Simulation summary

Formula & Space group & Case & Theory & Remark & Result \\
\hline
monoclinic ZrO2 & P21/c & N on O's site next to Ti on Zr's site, charge +2, spin 1/2, on the O site with 3 Zr at a mean 2.09 Å, about C1 symmetry, nucleus: Ti with 6 O at 1.92 to 2.28 Å and 1 N at 2.02 Å, part of the defect, 2.02 Å from the atom with the most spin & HSE06 & not checked against measurements & ⁴⁷Ti quadrupolar coupling constant -40.3 MHz; EFG asymmetry (V_xx − V_yy)/V_zz 0.48 \\
monoclinic gallium oxide & - & hydrogen-titanium pair (Hᵢ–Ti_Ga), charge +1, spin 1/2, on the Ga site with 6 O at a mean 2.00 Å, about C1 symmetry, nucleus: Ti with 6 O at 1.95 to 2.21 Å, part of the defect and with the most spin & HSE06 & not checked against measurements & ⁴⁷Ti quadrupolar coupling constant -32.6 MHz; EFG asymmetry (V_xx − V_yy)/V_zz 0.52 \\
rutile titanium dioxide & P4₂/mnm, no. 136 & manganese at the titanium position (Mn_Ti), charge +1, spin 2, about C1 symmetry, nucleus: Ti with 6 O at 1.81 to 2.19 Å, 3.82 Å from the atom with the most spin, mean of 2 alike & HSE06 & not checked against measurements; a lower, rearranged state exists; the sign means little, as η is near 1 & ⁴⁷Ti quadrupolar coupling constant 23.8 MHz; EFG asymmetry (V_xx − V_yy)/V_zz 1 \\
tetragonal SrTiO3 & I4/mcm & Mo on Ti's site, charge 0, spin 1, about C4h symmetry, nucleus: Ti with 6 O at 1.88 to 1.99 Å, 3.9 Å from the atom with the most spin, mean of 2 alike & DD-PBE0 on HSE06 geometries & not checked against measurements; some of the distortion may be the host's own & ⁴⁷Ti quadrupolar coupling constant -10.9 MHz \\
MgO (magnesium oxide) & Fm3̄m, no. 225 & titanium-fluorine pair (Ti_Mg–F_O), charge 0, spin 3/2, about Cs symmetry, nucleus: Ti with 5 O at 2.22 to 2.23 Å and 1 F at 2.28 Å, part of the defect and with the most spin & PBEsol on HSE06 geometries & not checked against measurements & ⁴⁷Ti quadrupolar coupling constant 33.6 MHz \\
polar orthorhombic hafnium oxide & Pca2₁, no. 29 & hydrogen-titanium pair (Hᵢ–Ti_Hf), charge -2, spin 1/2, about C1 symmetry, nucleus: Ti with 7 O at 2.08 to 2.47 Å, part of the defect and with the most spin & DD-PBE0 on HSE06 geometries & not checked against measurements; the electron may be partly the host's own & ⁴⁷Ti quadrupolar coupling constant 48.7 MHz \\
4H-silicon carbide & P6₃mc, no. 186 & titanium-chlorine pair (Ti_Si–Cl_C), 4H polytype, charge -1, spin 1, on the quasi-cubic site of C and the quasi-cubic site of Si, about Cs symmetry, nucleus: Ti with 4 C at 2.05 to 2.47 Å and 1 Cl at 2.37 Å, part of the defect and with the most spin & DD-PBE0 on HSE06 geometries & not checked against measurements & ⁴⁷Ti quadrupolar coupling constant 35.7 MHz \\
zircon-type hafnium silicate & - & titanium-phosphorus pair (Ti_Hf–P_Si), charge -1, spin 1, about Cs symmetry, nucleus: Ti with 7 O at 2.13 to 2.46 Å, part of the defect and with the most spin & HSE06 & not checked against measurements; the sign means little, as η is near 1 & ⁴⁷Ti quadrupolar coupling constant -49.6 MHz; EFG asymmetry (V_xx − V_yy)/V_zz 0.90 \\